Calculated properties

compound; symmetry; case; functional; formation energy [eV per atom]
TaCo2As3; #62; -; r²SCAN+rVV10; -0.2
AuVSe3; #12; -; r²SCAN+rVV10; -0.5
SrGaSn5; Cm; -; GGA-PBEsol; -0.2
Pr2Cd3Sb4; Cmcm; -; r²SCAN+rVV10; -0.6
Cu3PdSbSe5; #19; -; r²SCAN+rVV10; -0.3
MgIBr; #156; -; r²SCAN+rVV10; -1.4
RbFeO2; #33; -; r²SCAN+U; -1.8
RuIrO3; #14; -; r2SCAN meta-GGA; -0.9
CsRbAu2; #38; -; r2SCAN meta-GGA; -0.3
BaSnNbN3; P21/c; -; r²SCAN+rVV10; -0.9
Zn5CN2; #119; -; r²SCAN+rVV10; 0.0
Sc4CS3; #12; -; r2SCAN meta-GGA; -1.9
RhHfO2(BO3); P-421m; -; r2SCAN meta-GGA; -2.4
Sc2Sn; #194; -; r2SCAN meta-GGA; -0.6
ReCo2Pt; #119; -; r2SCAN meta-GGA; 0.1
YIr2Pt5Al4; #139; -; r2SCAN meta-GGA; -1.1
Ga2SnO3; #12; spin polarization neglected; r²SCAN+rVV10; -1.7
V2SiSe5; #2; -; r²SCAN+rVV10; -0.8
Co3ZnGa3; P63/mmc; -; r2SCAN meta-GGA; 0.0
OsSbSe; #14; -; r²SCAN+rVV10; -0.2
InGaO2; #107; -; r2SCAN meta-GGA; -1.6
IrZn4C3; P-1; -; r2SCAN meta-GGA; -0.1
Sc2NbO5; #63; -; r2SCAN meta-GGA; -3.4
Ga2CrO5; #9; -; r²SCAN+U; -2.1
MgZnGa2O5; #10; spin polarization neglected; r²SCAN+U; -2.3
FePo2; #164; -; r²SCAN+rVV10; 0.1
ZrRuB2; #62; -; r2SCAN meta-GGA; -0.8
Mg2VRh5B2; P4/mbm; -; r2SCAN meta-GGA; -0.6
Cu2RhO2F; #11; -; r²SCAN+U; -1.0
TeSeO; #166; -; r²SCAN+rVV10; -0.3
Zn2BeN2; #194; -; r2SCAN meta-GGA; -0.3
CaMgO2; #31; -; r2SCAN meta-GGA; -3.0